1. GaN [P6_3mc, #186], B4 structure, fully relaxed (pure) shear in the (10-10)[0001] system: r2SCAN (remark: this method missed its lab check; in r2SCAN an instability sets in before the peak) normalized ideal shear strength τ_max/G 0.293